Computed values

Crystal, Space group, Functional, Energy of formation [eV/atom]
GeSi4C, Imm2, PBEsol, 0.29